First-principles data

Q: What does HSE06 hybrid DFT give for substitutional Re on the Ga site in wurtzite GaN (charge +1, spin 1/2, about Cs symmetry, nucleus: Ga with 4 N at 1.92 to 2.00 Å, 3.1 Å from the atom with the most spin, mean of 4 alike)?
A: The e²qQ/h for ⁶⁹Ga is 19.7 MHz, the asymmetry of the EFG tensor is 0.38, the Voronoi atomic spin population ρ is 0.011 electrons, the spin-up minus spin-down s occupation in the atom's PAW sphere is 0.004 electrons, the atomic p spin population ρ_p (PAW sphere) is 0.008 electrons and the d-orbital spin population in the atom's PAW sphere is 0.001 electrons.

Task: estimate the HSE06 hybrid DFT result for Se on O's site in beta-Ga2O3 (C2/m) (charge +3, spin 1/2, on the O site with 3 Ga at a mean 1.91 Å, about C1 symmetry, nucleus: Ga with 4 O at 1.81 to 1.89 Å, 3.1 Å from the atom with the most spin) (remark: this charge is never the stable one; the sign means little, as η is near 1).
Answer: e²qQ/h for ⁶⁹Ga 14.3 MHz and asymmetry of the EFG tensor 0.95